First-principles data

Task: estimate the r2SCAN with HSE06's shift result for amorphous As–Te–Se (23 at.% As, 11 at.% Te and 66 at.% Se) (remark: a learned potential made the glass).
Answer: refractive index at 1550 nm 2.944

Q: What does r2SCAN meta-GGA give for amorphous Fe69Ta19B12 (remark: a learned potential made the glass)?
A: The density is 10.063 g/cm³, the mean coordination is 12.305, the mean bond length is 2.594 Å and the formation energy is 0.057 eV/atom.